Calculated properties

formula, symmetry, case, functional, remark, quadrupolar coupling constant of ⁹¹Zr [MHz]
monoclinic ZrO2, P21/c, "Nb on Zr's site next to Y on Zr's site, charge -1, spin 1/2, about C1 symmetry, nucleus: Zr with 7 O at 2.05 to 2.28 Å, 3.42 Å from the atom with the most spin", r2SCAN on HSE06 geometries, not checked against measurements, -23.0